Simulation summary

rutile tin dioxide (P42/mnm), Ru_{Sn}, q = 0, S = 1, near-D2h (mmm) point group
functional: PBEsol on HSE06 geometries
total spin-up minus spin-down population of the O atoms: 0.60 electrons
total spin-up minus spin-down population of the Ru atoms: 1.41 electrons
total spin-up minus spin-down population of the Sn atoms: -0.01 electrons

α-quartz silica, (Zr_{Si} + Zr_{Si}) complex, q = +1, S = 1/2, approximately C1 symmetry
functional: DD-PBE0 on HSE06 geometries
total spin-up minus spin-down population of the O atoms: 1.02 electrons
total spin-up minus spin-down population of the Si atoms: 0.00 electrons
total spin-up minus spin-down population of the Zr atoms: -0.02 electrons

wurtzite zinc oxide, Pd_{Zn}, +1 charge state, S = 3/2, near-C3v symmetry
functional: r2SCAN on HSE06 geometries
total spin-up minus spin-down population of the O atoms: 1.31 electrons
total spin-up minus spin-down population of the Pd atoms: 1.60 electrons
total spin-up minus spin-down population of the Zn atoms: 0.09 electrons

m-zirconia, Sn_{Zr}, q = -1, S = 1/2, approximately C1 symmetry
functional: r2SCAN on HSE06 geometries
remark: this charge is never the stable one
total spin-up minus spin-down population of the O atoms: 0.48 electrons
total spin-up minus spin-down population of the Sn atoms: 0.38 electrons
total spin-up minus spin-down population of the Zr atoms: 0.14 electrons